Simulation summary

## gaseous Hf(Si(OSiH3)3)(CH3)Cp2
ωB97X-D3(BJ) results
net dipole moment: 4.08 D

## gaseous SF5Cl, name: chloropentafluorosulfur
ωB97M-V without VV10//ωB97X-D3(BJ) results
net dipole moment: 0.57 D

## gaseous BH2(OH), name: hydroxyborane
ωB97M-V without VV10//ωB97X-D3(BJ) results
net dipole moment: 1.54 D

## gaseous SnMe3(NEt2)
PBE0-D3(BJ) results
permanent electric dipole moment: 0.64 D
energy of the highest occupied molecular orbital: -5.65 eV
calculated HOMO–LUMO gap: 5.31 eV
zero point energy: 646.6 kJ mol⁻¹
S° at T = 298 K: 523 J/(mol K)
strongest infrared absorption peak, harmonic wavenumber: 775 cm⁻¹

## neutral C atom interacting with a neutral Ba atom in vacuum, lowest electronic state found, positive if the Ba end is positive
scalar-relativistic r2SCAN results
net electric dipole at a pair distance of 1 Å: 3.27 D
net electric dipole at a pair distance of 1.1 Å: 4.41 D
net electric dipole at a pair distance of 1.2 Å: 5.27 D
net electric dipole at a pair distance of 1.3 Å: 5.75 D
net electric dipole at a pair distance of 1.4 Å: 5.90 D
net electric dipole at a pair distance of 1.5 Å: 6.00 D

## gaseous Ni(hfac)2(thf)2, from the crystal with space group P42/mnm, 2 formula units per primitive cell
rev-vdW-DF2 results
permanent electric dipole moment (μ): 0.71 D
Ni-O bond length (avg.): 2.032 Å

## gaseous TiCp2Cl2
PBE0-D3(BJ) results
permanent electric dipole moment: 4.92 D
energy of the highest occupied molecular orbital: -6.71 eV
calculated HOMO–LUMO gap: 4.30 eV
zero point energy: 457.0 kJ mol⁻¹
S° at T = 298 K: 453 J/(mol K)
strongest infrared absorption peak, harmonic wavenumber: 844 cm⁻¹

## neutral Li atom interacting with a neutral Zn atom in vacuum, lowest electronic state found, positive if the Zn end is positive
scalar-relativistic r2SCAN results
net electric dipole at a pair distance of 1.3 Å: -2.63 D
net electric dipole at a pair distance of 1.4 Å: -2.59 D
net electric dipole at a pair distance of 1.5 Å: -2.57 D
net electric dipole at a pair distance of 1.6 Å: -2.58 D
net electric dipole at a pair distance of 1.8 Å: -2.66 D
net electric dipole at a pair distance of 2 Å: -0.32 D

## gaseous Ta(NtBu)Cl3
PBE0-D3(BJ) results
permanent electric dipole moment: 2.11 D
energy of the highest occupied molecular orbital: -7.88 eV
calculated HOMO–LUMO gap: 5.84 eV
zero point energy: 342.4 kJ mol⁻¹
S° at T = 298 K: 477 J/(mol K)
strongest infrared absorption peak, harmonic wavenumber: 1346 cm⁻¹

## gaseous MoO(OH)ClI2
ωB97X-D3(BJ) results
net dipole moment: 1.48 D

## neutral O atom interacting with a neutral F atom in vacuum, lowest electronic state found, positive if the F end is positive
scalar-relativistic r2SCAN results
net electric dipole at a pair distance of 0.8 Å: 1.86 D
net electric dipole at a pair distance of 0.9 Å: 1.46 D
net electric dipole at a pair distance of 1 Å: 1.16 D
net electric dipole at a pair distance of 1.1 Å: 0.85 D
net electric dipole at a pair distance of 1.2 Å: 0.53 D

## gaseous As(NMe2)2
PBE0-D3(BJ) results
permanent electric dipole moment: 0.79 D
energy of the highest occupied molecular orbital: -4.64 eV
calculated HOMO–LUMO gap: 2.89 eV
zero point energy: 429.8 kJ mol⁻¹
S° at T = 298 K: 423 J/(mol K)
strongest infrared absorption peak, harmonic wavenumber: 2972 cm⁻¹

## gaseous Al(OSiH2OSiH2OSiH2OCH(CH3)2)(CH3)2
ωB97X-D3(BJ) results
net dipole moment: 4.08 D

## neutral Mg atom interacting with a neutral Cs atom in vacuum, lowest electronic state found, positive if the Cs end is positive
scalar-relativistic r2SCAN results
net electric dipole at a pair distance of 0.2 Å: -1.31 D
net electric dipole at a pair distance of 0.25 Å: -1.23 D
net electric dipole at a pair distance of 0.3 Å: 0.36 D
net electric dipole at a pair distance of 0.35 Å: -0.37 D
net electric dipole at a pair distance of 0.4 Å: -2.29 D
net electric dipole at a pair distance of 0.45 Å: -1.45 D

## gaseous Cu(acac)(N2), name: (acetylacetonato)(dinitrogen)copper
ωB97M-V without VV10//ωB97X-D3(BJ) results
net dipole moment: 0.28 D

## gaseous WO2(CH3O)Cl
ωB97X-D3(BJ) results
net dipole moment: 4.02 D

## gaseous MgCl(SMe), name: chloro(methanethiolato)magnesium
ωB97M-V without VV10//ωB97X-D3(BJ) results
net dipole moment: 1.60 D

## gaseous RhF3
PBE0-D3(BJ) results
permanent electric dipole moment: 2.39 D
energy of the highest occupied molecular orbital: -9.05 eV
calculated HOMO–LUMO gap: 3.88 eV
zero point energy: 15.4 kJ mol⁻¹
S° at T = 298 K: 317 J/(mol K)
strongest infrared absorption peak, harmonic wavenumber: 727 cm⁻¹

## gaseous InH2(nPr)
PBE0-D3(BJ) results
permanent electric dipole moment: 1.00 D
energy of the highest occupied molecular orbital: -7.07 eV
calculated HOMO–LUMO gap: 5.55 eV
zero point energy: 273.5 kJ mol⁻¹
S° at T = 298 K: 357 J/(mol K)
strongest infrared absorption peak, harmonic wavenumber: 1772 cm⁻¹

## gaseous SnMe
PBE0-D3(BJ) results
remark: spin-orbit coupling is treated only roughly
permanent electric dipole moment: 0.40 D
energy of the highest occupied molecular orbital: -4.58 eV
calculated HOMO–LUMO gap: 1.86 eV
zero point energy: 88.0 kJ mol⁻¹
S° at T = 298 K: 264 J/(mol K)
strongest infrared absorption peak, harmonic wavenumber: 476 cm⁻¹

## gaseous TeH(NMe2)
PBE0-D3(BJ) results
permanent electric dipole moment: 0.98 D
energy of the highest occupied molecular orbital: -6.26 eV
calculated HOMO–LUMO gap: 5.22 eV
zero point energy: 232.2 kJ mol⁻¹
S° at T = 298 K: 331 J/(mol K)
strongest infrared absorption peak, harmonic wavenumber: 2967 cm⁻¹

## neutral Pd atom interacting with a neutral Ag atom in vacuum, lowest electronic state found, positive if the Ag end is positive
scalar-relativistic r2SCAN results
net electric dipole at a pair distance of 1.4 Å: -0.48 D
net electric dipole at a pair distance of 1.5 Å: -0.47 D
net electric dipole at a pair distance of 1.6 Å: -0.44 D
net electric dipole at a pair distance of 1.8 Å: -0.34 D
net electric dipole at a pair distance of 2 Å: -0.23 D
net electric dipole at a pair distance of 2.2 Å: -0.03 D

## gaseous [ZnMe(OiPr)]2
PBE0-D3(BJ) results
permanent electric dipole moment: 0.22 D
energy of the highest occupied molecular orbital: -7.06 eV
calculated HOMO–LUMO gap: 6.65 eV
zero point energy: 703.1 kJ mol⁻¹
S° at T = 298 K: 608 J/(mol K)
strongest infrared absorption peak, harmonic wavenumber: 1170 cm⁻¹

## gaseous SiCl(OMe)3
PBE0-D3(BJ) results
permanent electric dipole moment: 0.05 D
energy of the highest occupied molecular orbital: -8.55 eV
calculated HOMO–LUMO gap: 8.39 eV
zero point energy: 344.1 kJ mol⁻¹
S° at T = 298 K: 444 J/(mol K)
strongest infrared absorption peak, harmonic wavenumber: 1157 cm⁻¹